First-principles data

| formula | space group | case | method | volume per atom [Å³/atom] |
|---|---|---|---|---|
| IrPtNi2Al4 | I4mm | -1.5% uniaxial strain along [110] | r²SCAN | 13.0 |